With GGA-PBEsol, we obtain for Ta at the Σ3(111)[1-10] symmetric tilt CTB of fcc Ir (segregant areal density 1.3 nm^-2) (remark: the same calculation in r2SCAN missed its lab check) a segregation energy at the most stable site, relative to the most stable site in bulk Ir (negative = bound) of -0.11 eV.